DFT results

Formula	Space group	Case	Theory	Remark	Result
TaZrMoP3	R3	-	PBEsol	-	bulk elastic modulus 193 GPa
rhombohedral HgZn5S4Te2	R3, No. 146	+1.5% shear strain between [11-20] and [0001]	Stillinger-Weber (force field)	without LO-TO splitting	highest phonon wavenumber at q = 0 (without LO–TO splitting) 432 1/cm
monoclinic ordered BeBr1.5I0.5	Cm, No. 8	on the lattice of Be2Cl3I	HSE06+D3	-	min. optical phonon freq. at Γ (imag. as negative) 42.97 1/cm
hexagonal TaRu3Co2	P-6m2, No. 187	-	LDA	-	calculated band gap 0.00 eV
monoclinic MnRh2	C2/m, No. 12	-	r²SCAN+rVV10	not the ground state	calculated band gap 0.00 eV
tetragonal Fe3Co4Ge	P4/mmm, No. 123	at 8 GPa	HSE06	-	average DOS within approximately ±0.2 eV of the Fermi level 0.128 states/eV per atom; near-EF spin polarization 98.62 %; largest local spin magnetic moment μ_spin 3.318 μ_B
InAl4NAs4	R3m	on the lattice of InGa4NAs4	PBEsol	-	calculated band gap 0.00 eV
rhombohedral BeCd4SSe4	R3m, No. 160	-	PET-OMat-S (machine-learned potential)	-	min. optical phonon freq. at Γ (imag. as negative) 26.94 1/cm
hexagonal Zr6CoSe2	P-62m, No. 189	-	mBEEF	-	average DOS within approximately ±0.2 eV of the Fermi level 0.572 states/eV per atom
ScTi	P-3m1	2 + 2 superlattice	LDA	-	average DOS within approximately ±0.4 eV of the Fermi level 1.422 states/eV per atom; largest local spin magnetic moment μ_spin 0.000 μ_B
monoclinic ordered PbS0.25Se0.5Te0.25	C2/m, No. 12	-	PBEsol	doubtful	directionally averaged hole effective mass (harmonic mean) 0.109 m₀
rhombohedral Cs5CuAs2	R-3m, No. 166	-	PBEsol	-	formation enthalpy -0.31 eV per atom
triclinic ordered GaSe0.5S0.5	P1, No. 1	-	r²SCANh	doubtful: it includes the strain energy of another functional's geometry	excess enthalpy over a mechanical mixture of R-3m GaS and R-3m GaSe 3.598 meV atom⁻¹
cubic TiNi4Pt	F-43m, No. 216	-	EAM (force field)	-	min. optical phonon freq. at Γ (imag. as negative) 67.60 1/cm
hexagonal TiCu2	P6/mmm, No. 191	-	rSCAN	-	formation enthalpy -0.10 eV per atom
orthorhombic ordered In0.5Al0.5As0.5Sb0.5	Pmm2, No. 25	-3.6% biaxial strain in the (100) plane, other dimensions held	r²SCAN0	-	calculated band gap 2.02 eV